When Ta5Ni21Pt5Te10 [I4] is calculated with r²SCAN, the ΔEf is -0.26 eV atom⁻¹.
When TaC [I4/m] (no spin) is calculated with r²SCAN, the ΔEf is -0.44 eV atom⁻¹. When TaC (NaCl type, Fm-3m) is measured, the formation enthalpy is -34.2 kcal/mol, or -0.742 eV/atom (298 K).
When YAgGe2Se4 [Fmm2] is calculated with HSE, the calculated energy gap is 1.05 eV.
When CsPb2BiSe2S2 [R-3m] is calculated with HSE06 with spin-orbit coupling, the Eg,dir − Eg (HSE06+SOC) is 0.02 eV and the Eg(HSE06) − Eg(HSE06+SOC) is 0.55 eV.
When LaAl3Te6 [P4/ncc] is calculated with HSE, the calculated energy gap is 1.94 eV.
When the (110) facet of tantalum hemicarbide [Pbcn] is calculated with r²SCAN, the workfunction is 3.40 eV.
When ilmenite-type ZnMnO3 is calculated with r2SCAN+U, the bulk modulus is 192 GPa.
When Y7Cu16TaO32 [C2] is calculated with r2SCAN+U (remark: the magnetic order is undecided), the net spin moment is 0.00 μ_B/atom.
We ran r²SCAN on NaLiSc2Hf4S12 [Cm] and found that its ΔEf is -1.89 eV atom⁻¹.
When Li4Th2Bi2Te3 [R-3m] is calculated with r2SCAN+D4, the calculated energy gap is 1.32 eV.
When K4Mg3BeTe4Cl4 [P1] is calculated with r²SCAN, the net spin moment is 0.00 μ_B/atom.
When NbO(AsO4) [P4/n] is calculated with r2SCAN+D4, the net spin moment is 0.00 μ_B/atom.
When KAlTe2 [I4/mcm] is calculated with r2SCAN+rVV10, the density ρ is 4.21 g/cm^3 and the atomisation energy per atom is 3.37 eV atom⁻¹.
We ran r2SCAN+U+rVV10 on PdV2O6 [Pbam] (no spin) and found that its calculated direct band gap is 1.25 eV.
When the (001) facet of Ni18SiSb17 [Cm] is calculated with RPBE, the Ead of S using RPBE is -1.63 eV.
When γ-NaV2O5 is calculated with r²SCAN, the bulk modulus is 62 GPa.